HSE06 hybrid DFT run on NaTbSi2O6 [P-1] (remark: 4f levels left out) finished: theoretical band gap = 6.1 eV
DFT (PBEsol) run on Zr5Ga2C3 [R-3m, #166] finished: compression modulus = 148 GPa
r2SCAN meta-GGA run on TiMnGe [P-62m, #189] finished: volume = 15 Å3/atom
r2SCAN meta-GGA run on LiSr2Pt4Si3 [P-4m2, #115] finished: formation enthalpy = -1.0 eV atom⁻¹